formula, space group, functional, result
CaGe2MnPt, I-4m2, r²SCAN, N_3d(EF) of Ca in states/(eV·Ca atom) 0.18; N_3d(EF) of Mn in states/(eV·Mn atom) 0.37; N_5d(EF) of Pt in states/(eV·Pt atom) 0.29; N_4s(EF) of Ge in states/(eV·Ge atom) 0.028; N_4p(EF) of Ge in states/(eV·Ge atom) 0.27
LaMn4O12Sr3, Im-3m, r2SCAN+U, N_4d(EF) of Sr in states/(eV·Sr atom) 0.001; N_5d(EF) of La in states/(eV·La atom) 0.001; N_4f(EF) of La in states/(eV·La atom) 0.00; N_3d(EF) of Mn in states/(eV·Mn atom) 0.30; N_2p(EF) of O in states/(eV·O atom) 0.043
ScZr4, I4/m, r²SCAN, N_3d(EF) of Sc in states/(eV·Sc atom) 0.90; N_4d(EF) of Zr in states/(eV·Zr atom) 1.32
PtAg3, P-6m2, r²SCAN, N_5d(EF) of Pt in states/(eV·Pt atom) 0.58; N_4d(EF) of Ag in states/(eV·Ag atom) 0.037
Pt4Cu3Ge, I4/mmm, r²SCAN, N_5d(EF) of Pt in states/(eV·Pt atom) 0.31; N_3d(EF) of Cu in states/(eV·Cu atom) 0.19; N_4s(EF) of Ge in states/(eV·Ge atom) 0.053; N_4p(EF) of Ge in states/(eV·Ge atom) 0.29
Ag5Mg4Y, P4/mmm, r²SCAN, N_4d(EF) of Y in states/(eV·Y atom) 0.95; N_4d(EF) of Ag in states/(eV·Ag atom) 0.034
AgAl2Li2, R-3m, r²SCAN, N_4d(EF) of Ag in states/(eV·Ag atom) 0.029; N_3p(EF) of Al in states/(eV·Al atom) 0.28
Ca2Ga4NiPt3, P-4m2, r²SCAN, N_3d(EF) of Ca in states/(eV·Ca atom) 0.37; N_3d(EF) of Ni in states/(eV·Ni atom) 0.47; N_5d(EF) of Pt in states/(eV·Pt atom) 0.25; N_4s(EF) of Ga in states/(eV·Ga atom) 0.063; N_4p(EF) of Ga in states/(eV·Ga atom) 0.46
Ba12In3O4, Im-3, r2SCAN+rVV10, N_5d(EF) of Ba in states/(eV·Ba atom) 0.42; N_5s(EF) of In in states/(eV·In atom) 0.012; N_5p(EF) of In in states/(eV·In atom) 1.49; N_2p(EF) of O in states/(eV·O atom) 0.007
TaVGaC, P-3m1, r²SCAN, N_5d(EF) of Ta in states/(eV·Ta atom) 0.55; N_3d(EF) of V in states/(eV·V atom) 1.11; N_4s(EF) of Ga in states/(eV·Ga atom) 0.005; N_4p(EF) of Ga in states/(eV·Ga atom) 0.14; N_2p(EF) of C in states/(eV·C atom) 0.062
MnP2Pd7, I4/mmm, r²SCAN, N_3d(EF) of Mn in states/(eV·Mn atom) 0.15; N_4d(EF) of Pd in states/(eV·Pd atom) 0.29; N_3p(EF) of P in states/(eV·P atom) 0.52
MoNbTa2, F-43m, r²SCAN, N_5d(EF) of Ta in states/(eV·Ta atom) 0.97; N_4d(EF) of Nb in states/(eV·Nb atom) 0.81; N_4d(EF) of Mo in states/(eV·Mo atom) 0.77